First-principles data

When a freestanding sheet of MoS2 (+1.5% in-plane uniaxial strain perpendicular to the shortest lattice vector, other dimensions fixed) is calculated with HSE, the E_vac − E_CBM is 4.39 eV.
We ran GGA-PBEsol on a freestanding sheet of SnBiSbTe4 and found that its E_vac − E_CBM is 4.35 eV.